At the r2SCAN meta-GGA level, a vacancy of C next to a vacancy of C in 4H-SiC (P63mc) (on the hexagonal site of C and the quasi-cubic site of C, net spin 0 μB at charge +2 and 1 μB at charge +1) (remark: such barriers missed their lab check, and real ones can be far lower) shows a Marcus electron-capture barrier, q = +2 of 0.76 eV, a hole capture barrier Eb (classical, CCD, initial charge state q = +1) of 0.10 eV and a Marcus barrier for hole capture in charge state +1 of 0.06 eV.